We ran r2SCAN+rVV10 on Hg2SeS in P-4m2 and found that its Se-site Vzz is 3.11 ×10²¹ V/m², its ηQ(Se) is 0.00, its S-site Vzz is -1.42 ×10²¹ V/m², its ηQ(S) is 0.00, its absolute value of the nuclear quadrupole coupling constant of sulfur is 2.39 MHz and its highest nuclear quadrupole resonance frequency of sulfur is 1.20 MHz.
When CoAsS in Pmn21 is calculated with r2SCAN meta-GGA, the Co-site Vzz is 1.40 ×10²¹ V/m², the ηQ(Co) is 0.96, the absolute value of the nuclear quadrupole coupling constant of cobalt is 14.2 MHz, the highest nuclear quadrupole resonance frequency of cobalt is 2.74 MHz, the As-site Vzz is 25.0 ×10²¹ V/m² and the ηQ(As) is 0.08.